Computed values

- Ac₂MgIn (Fm3̄m, #225): r2SCAN ρ_calc 7.07 g/cc, energy relative to the most stable decomposition products 32 meV atom⁻¹, cohesive energy per atom 3.14 eV/atom, DOS at E_F 0.88 per eV per atom
- LaNbO3 (P21): r2SCAN+rVV10 ρ_calc 6.64 g/cc, energy relative to the most stable decomposition products 1 meV atom⁻¹, cohesive energy per atom 7.20 eV/atom
- MgReF6 (R-3): r2SCAN ρ_calc 5.13 g/cc, energy relative to the most stable decomposition products -44 meV atom⁻¹, cohesive energy per atom 4.72 eV/atom
- LaSbTe₃ (Ama2, #40): r2SCAN+rVV10 ρ_calc 6.69 g/cc, energy relative to the most stable decomposition products 31 meV atom⁻¹, cohesive energy per atom 3.90 eV/atom, DOS at E_F 0.22 per eV per atom
- K7Nb4Se12 (P-62m): r2SCAN+rVV10 ρ_calc 3.99 g/cc, energy relative to the most stable decomposition products 140 meV atom⁻¹, cohesive energy per atom 4.01 eV/atom, DOS at E_F 0.39 per eV per atom
- Zr4Mn6InGa (P-3m1): r2SCAN ρ_calc 6.82 g/cc, energy relative to the most stable decomposition products 19 meV atom⁻¹, cohesive energy per atom 4.21 eV/atom, DOS at E_F 0.75 per eV per atom
- thorium monotelluride (Fm3̄m, #225): r2SCAN+rVV10 ρ_calc 9.58 g/cc, energy relative to the most stable decomposition products 99 meV atom⁻¹, cohesive energy per atom 5.61 eV/atom, DOS at E_F 0.79 per eV per atom [measured: ThTe (CsCl type, Pm-3m): density = 10.65 g/cm³ (X-ray density)]
- Y₆Fe₃Ni (P6̄m2, #187): r2SCAN ρ_calc 4.95 g/cc, energy relative to the most stable decomposition products 131 meV atom⁻¹, cohesive energy per atom 4.30 eV/atom, DOS at E_F 0.65 per eV per atom
- ThTcSi (P4/nmm, #129): r2SCAN ρ_calc 9.45 g/cc, energy relative to the most stable decomposition products -14 meV atom⁻¹, cohesive energy per atom 6.28 eV/atom, DOS at E_F 0.93 per eV per atom
- Ag₃NiNbO₅ (P1̄, #2): r2SCAN+U ρ_calc 6.89 g/cc, energy relative to the most stable decomposition products 33 meV atom⁻¹
- SrNiF6 (R-3): r2SCAN ρ_calc 4.03 g/cc, energy relative to the most stable decomposition products 37 meV atom⁻¹, cohesive energy per atom 4.17 eV/atom
- BiGaO₃ (Cm, #8): r2SCAN ρ_calc 8.33 g/cc, energy relative to the most stable decomposition products 28 meV atom⁻¹, cohesive energy per atom 4.40 eV/atom
- Cu₂WO₆ (P4₂/mnm, #136): r2SCAN ρ_calc 7.36 g/cc, energy relative to the most stable decomposition products 109 meV atom⁻¹, cohesive energy per atom 4.91 eV/atom
- TlBiZr₂S₆ (P2₁/m, #11), NSP calculation: r2SCAN+rVV10 ρ_calc 5.52 g/cc, cohesive energy per atom 4.80 eV/atom
- SnMoN (P3̄, #147): r2SCAN+rVV10 ρ_calc 6.37 g/cc, energy relative to the most stable decomposition products 154 meV atom⁻¹, cohesive energy per atom 5.01 eV/atom, DOS at E_F 0.32 per eV per atom
- Au₂Ti₂O₅ (C2/m, #12), NSP calculation: r2SCAN+U ρ_calc 8.07 g/cc
- Mg₂(SO₄)S (I4₁/amd, #141): r2SCAN+rVV10 ρ_calc 2.28 g/cc, energy relative to the most stable decomposition products 311 meV atom⁻¹, cohesive energy per atom 4.43 eV/atom
- Pr3Ni4As4 (Immm): r2SCAN ρ_calc 7.84 g/cc, energy relative to the most stable decomposition products 35 meV atom⁻¹, DOS at E_F 0.40 per eV per atom
- MnRh3Sb4 (Pmna): r2SCAN+rVV10 ρ_calc 9.12 g/cc, energy relative to the most stable decomposition products 66 meV atom⁻¹, cohesive energy per atom 4.46 eV/atom, DOS at E_F 0.42 per eV per atom
- GaBN2 (Pm): r2SCAN ρ_calc 4.42 g/cc, cohesive energy per atom 5.35 eV/atom
- Hf2O3(CO2)3(CO3) (P21/c): r2SCAN+rVV10 ρ_calc 4.33 g/cc, energy relative to the most stable decomposition products 82 meV atom⁻¹, cohesive energy per atom 6.48 eV/atom
- CaY2Ag2O5 (P21/m): r2SCAN ρ_calc 5.33 g/cc, energy relative to the most stable decomposition products 10 meV atom⁻¹, cohesive energy per atom 5.65 eV/atom
- NiSc₂O₅ (C2/c, #15): r2SCAN+U ρ_calc 4.68 g/cc, energy relative to the most stable decomposition products 149 meV atom⁻¹
- Ca₄SnO₅ (P4/n, #85): r2SCAN ρ_calc 4.16 g/cc, energy relative to the most stable decomposition products 125 meV atom⁻¹, cohesive energy per atom 5.34 eV/atom
- Ta₄CuC (Cm, #8): r2SCAN ρ_calc 14.82 g/cc, energy relative to the most stable decomposition products 53 meV atom⁻¹, cohesive energy per atom 7.52 eV/atom, DOS at E_F 0.60 per eV per atom
- Fe₃Ti₂N₃ (I4/mmm, #139): r2SCAN ρ_calc 6.21 g/cc, energy relative to the most stable decomposition products 153 meV atom⁻¹, cohesive energy per atom 5.60 eV/atom, DOS at E_F 0.58 per eV per atom
- ZnMn3O4 (Pmm2): r2SCAN+U ρ_calc 4.74 g/cc, energy relative to the most stable decomposition products 14 meV atom⁻¹
- ScGaTe2Se (P21/c): r2SCAN+rVV10 ρ_calc 5.10 g/cc, cohesive energy per atom 4.05 eV/atom
- Ga₈C (P1̄, #2): r2SCAN ρ_calc 5.59 g/cc, energy relative to the most stable decomposition products 41 meV atom⁻¹, cohesive energy per atom 3.33 eV/atom, DOS at E_F 0.16 per eV per atom
- Ag₂Hg₂GeO₅ (P4̄, #81): r2SCAN+rVV10 ρ_calc 8.51 g/cc, energy relative to the most stable decomposition products 40 meV atom⁻¹, cohesive energy per atom 3.38 eV/atom
- SrSn₂Se₅ (Pccn, #56): r2SCAN ρ_calc 5.29 g/cc, energy relative to the most stable decomposition products 44 meV atom⁻¹, cohesive energy per atom 3.49 eV/atom
- Bi₂GeS₅ (Cmc2₁, #36): r2SCAN+rVV10 ρ_calc 5.50 g/cc, energy relative to the most stable decomposition products 145 meV atom⁻¹, cohesive energy per atom 3.36 eV/atom